Simulation summary

* m-phase HfO<sub>2</sub> (P21/c) containing yttrium at 6.25% and niobium at 6.25% of all cations, in-plane lattice fixed to the polar phase's (001) plane at 0% biaxial strain, most stable orientation of this phase, one Hf<sub>28</sub>Y<sub>2</sub>Nb<sub>2</sub>O<sub>64</sub> special quasirandom structure: HSE06 on r2SCAN+rVV10 geometries (remark: not checked against measurements) relative energy with respect to the ferroelectric Pca2_1 film -50.3 meV per formula unit
* monoclinic HfO<sub>2</sub> (P21/c) alloyed with Ce at 6.25% of the metal sites, in-plane lattice fixed to the polar phase's (001) plane at +3% biaxial strain, most stable orientation of this phase, one Hf<sub>30</sub>Ce<sub>2</sub>O<sub>64</sub> special quasirandom structure: r2SCAN+rVV10 (remark: not checked against measurements) relative energy with respect to the ferroelectric Pca2_1 film -95.1 meV per formula unit
* polar o-ZrO<sub>2</sub> with 6.25% of the cations replaced by In and 1.56% of the O sites left vacant as compensation, in-plane lattice fixed to the polar phase's (001) plane at -2% biaxial strain, most stable orientation of this phase, one Zr<sub>30</sub>In<sub>2</sub>O<sub>63</sub> special quasirandom structure: DFT-r2SCAN (remark: not checked against measurements) relative energy with respect to the ferroelectric Pca2_1 film -23.2 meV per formula unit
* oxygen-deficient Hf<sub>0.5</sub>Zr<sub>0.5</sub>O<sub>2</sub> in the antipolar Pbca phase, with 3.12% of oxygen sites empty and no charge compensation, in-plane lattice fixed to the polar phase's (111) plane at +2% biaxial strain, most stable orientation of this phase, one Hf<sub>16</sub>Zr<sub>16</sub>O<sub>62</sub> special quasirandom structure: r2SCAN+rVV10 (remark: not checked against measurements) relative energy with respect to the ferroelectric Pca2_1 film -9.8 meV per formula unit
* antipolar orthorhombic (Pbca) ZrO<sub>2</sub> doped with 12.5 cat.% Ce, in-plane lattice fixed to the polar phase's (111) plane at +2% biaxial strain, most stable orientation of this phase, one Zr<sub>28</sub>Ce<sub>4</sub>O<sub>64</sub> special quasirandom structure: DFT-PBEsol (remark: not checked against measurements) relative energy with respect to the ferroelectric Pca2_1 film 8.1 meV per formula unit
* monoclinic Hf<sub>0.5</sub>Zr<sub>0.5</sub>O<sub>2</sub> (P21/c), in-plane lattice fixed to the polar phase's (011) plane at 0% biaxial strain, most stable orientation of this phase, one Hf<sub>16</sub>Zr<sub>16</sub>O<sub>64</sub> special quasirandom structure: r2SCAN+rVV10 (remark: not checked against measurements) relative energy with respect to the ferroelectric Pca2_1 film 65.3 meV per formula unit
* Er-doped antipolar orthorhombic Pbca HfO<sub>2</sub> with 6.25% Er on the cation sites and 1.56% charge-compensating O vacancies on the O sites, in-plane lattice fixed to the polar phase's (111) plane at 0% biaxial strain, most stable orientation of this phase, one Hf<sub>30</sub>Er<sub>2</sub>O<sub>63</sub> special quasirandom structure: DFT-PBEsol (remark: not checked against measurements) relative energy with respect to the ferroelectric Pca2_1 film -10.9 meV per formula unit
* tetragonal (P42/nmc) ZrO2 with Ba on 6.25% of the cation sites and compensating vacancies on 3.12% of the O sites, clamped to the polar phase's (111) plane at +2% biaxial strain, in its own lowest orientation, one quasi-random Zr30Ba2O62 cell: DFT-r2SCAN (remark: the same calculation in r2SCAN+rVV10 missed its lab check; the polar phase is strongly distorted; the tetragonal cell is distorted, and is tetragonal only on average) relative energy with respect to the ferroelectric Pca2_1 film -8.2 meV per formula unit